Calculated properties

compound; functional; result
film of cubic NaCl(100) on cubic ZnTe(100); r2SCAN+rVV10 with HSE06 band edges; "valence band discontinuity ΔE_v (positive if higher in NaCl) -3.78 eV; conduction band discontinuity ΔE_c (positive if higher in NaCl) 0.867 eV"
film of trigonal Ag2BaS2(0001) on cubic Si(100), coincidence cell 3; r2SCAN+rVV10 with HSE06 band edges; "valence band discontinuity ΔE_v (positive if higher in Ag2BaS2) -1.28 eV; conduction band discontinuity ΔE_c (positive if higher in Ag2BaS2) -0.409 eV"
film of rhombohedral MnTiO3(0001) on cubic SrO(100); r2SCAN+rVV10 with HSE06 band edges; "valence band discontinuity ΔE_v (positive if higher in MnTiO3) -0.188 eV; conduction band discontinuity ΔE_c (positive if higher in MnTiO3) -1.61 eV"
P-3m1 ZrS2(0001) on P63/mmc YCuO2(11-20); r2SCAN+rVV10 with HSE06 band edges; "valence band discontinuity ΔE_v (positive if higher in ZrS2) -0.578 eV; conduction band discontinuity ΔE_c (positive if higher in ZrS2) -2.83 eV"
film of hexagonal WSe2(0001) on cubic InP(111)A, coincidence cell 3; r2SCAN+rVV10 with HSE06 band edges; "valence band discontinuity ΔE_v (positive if higher in WSe2) -0.280 eV; conduction band discontinuity ΔE_c (positive if higher in WSe2) -0.246 eV"
R-3c Al6Ge5(10-11) on R-3 CaSnF6(01-12); r2SCAN+rVV10 with HSE06 band edges; "valence band discontinuity ΔE_v (positive if higher in Al6Ge5) 7.28 eV; conduction band discontinuity ΔE_c (positive if higher in Al6Ge5) 0.112 eV"
film of orthorhombic LaInO3(001) on tetragonal GeO2(110); r2SCAN+rVV10 with HSE06 band edges; "valence band discontinuity ΔE_v (positive if higher in LaInO3) 0.746 eV; conduction band discontinuity ΔE_c (positive if higher in LaInO3) 1.35 eV"
film of monoclinic ZrSe3(001) on tetragonal CuInS2(110); r2SCAN+rVV10 with HSE06 band edges; "valence band discontinuity ΔE_v (positive if higher in ZrSe3) -0.306 eV; conduction band discontinuity ΔE_c (positive if higher in ZrSe3) -0.548 eV"